| Compound | Space group | Method | Remark | Result |
|---|---|---|---|---|
| PdAuZn2 | P4/mmm | DFT (r2SCAN) | - | occupation n_4d per Pd atom 9.6; band center ε_4d − EF of occupied Pd states -3.26 eV; occupation n_5d per Au atom 9.8; band center ε_5d − EF of occupied Au states -5.12 eV; occupation n_3d per Zn atom 10; band center ε_3d − EF of occupied Zn states -7.68 eV |
| Ac2SeO6 | No. 225 | r²SCAN shifted to the HSE06 gap | - | energy at which direct absorption first reaches 10 per micrometre 6.46 eV; direct absorption coefficient at 589 nm 0.00 per μm; ideal solar conversion efficiency of a 0.5 micron thick PV cell without phonon-assisted absorption 0.0 % |
| Ba2PdAu3Zn4 | P-4m2 | DFT (r2SCAN) | - | λ_dip (reflectance) 580 nm; reflectance R(λ_dip) 59 % |
| ErY3S6 | No. 148 | hybrid DFT (HSE06) | 4f levels left out | calculated band-gap energy 3.6 eV |